DFT results

| compound | space group | method | result |
|---|---|---|---|
| Ag3ClF5 | No. 12 | r²SCAN | saturation magnetic polarisation Js 0.00 T; spin polarization of the density of states at the Fermi level -75 % |
| Lu2S6Sc3 | No. 12 | r²SCAN | main component Vzz of the EFG tensor at Lu 0.91 ×10²¹ V/m²; η of the EFG at Lu 0.08; Lu quadrupolar coupling magnitude 76.4 MHz; highest Lu NQR frequency 16.4 MHz |
| GeKO4Rh | No. 74 | r²SCAN | energy above the convex hull 171 meV atom⁻¹; cohesive energy of the solid 4.48 eV/atom; mass density 5.37 g/cm3 |
| SnTi3 | No. 221 | r²SCAN | DOS at the Fermi level 0.84 per eV per atom |